CsCl-type rubidium bromide
functional: r²SCAN+rVV10
mean Bader atomic volume of rubidium: 27.5 Å³
mean Bader atomic volume of bromine: 40.2 Å³

Ag2PdF8 [C2/m]
functional: r²SCAN
mean Bader atomic volume of silver: 15.2 Å³
mean Bader atomic volume of palladium: 10.5 Å³
mean Bader atomic volume of fluorine: 13.4 Å³